Formula & Space group & Case & Functional & Remark & Electronic DOS in a window of about ±0.4 eV centered on the Fermi energy [states/eV per atom] \\
\hline
LaIrSi$_{3}$ & I4mm & neutral point defect O$_{i}$, 25-atom cell & GGA-PBEsol & - & 0.302 \\
PtMg$_{2}$ & Fm$\bar{3}$m & point defect Cd$_{Mg}$, 1 in 16 & GGA-PBE & - & 0.311 \\
A15 Nb$_{3}$Pt & - & - & GGA-PBE & doubtful & 1.036 \\
TiTaCN & R3m & - & RPBE & - & 0.333 \\
Sn$_{2}$Pt$_{2}$S$_{2}$SbSe$_{5}$ & P3m1 & middle pair & DFT-LDA & - & 0.342 \\
Ag$_{2}$NiSn & P4/nmm & - & r²SCAN & - & 0.439 \\
Si$_{2}$CGe & R3m & point defect Al$_{Si}$ (3-fold site), under +0.5% of biaxial strain in the (0001) plane (on the ordered crystal's own axes), 12.5% Al & BLYP & - & 0.126 \\
NaCl-type ScP & - & neutral point defect O$_{i}$, 32-atom cell & PW91 & - & 0.143 \\
TiWAlC & P$\bar{3}$m1 & neutral point defect C$_{i}$, 32-atom cell & DFT-LDA & - & 0.380 \\
Zr$_{6}$Co$_{4}$GeSi$_{5}$ & Cm & - & GGA-PBEsol & - & 0.760 \\
Mo & Im-3m & - & RPBE & - & 0.670 \\
CoCuGa$_{3}$ & P3m1 & - & GGA-PBE & - & 0.345 \\
TiIrO4 & Cmmm & neutral Ti-on-Ir antisite, 24-atom cell & GGA-PBEsol & - & 0.336 \\
Heusler LuAu$_{2}$In & - & - & WC & - & 0.368 \\
TaWSe$_{4}$ & P$\bar{3}$m1 & point defect Cl$_{Se}$ (site 4 of 4), 1 in 24 & r2SCAN+rVV10 & - & 0.321 \\
TaNb$_{2}$C$_{3}$ & I4/mmm & neutral point defect Vac$_{C}$ (next to 5 Nb and 1 Ta), 30-atom cell & r²SCAN & - & 0.357 \\